Simulation summary

Crystal  Space group  Method  Remark  Energy relative to the Imma order [meV/atom]
SnPtS4  P2/c  PBE0  doubtful: it includes the strain energy of another functional's geometry  -18.59
ordered CsRbTe0.5Se0.5  Aem2  r2SCAN50  doubtful: it includes the strain energy of another functional's geometry  0.259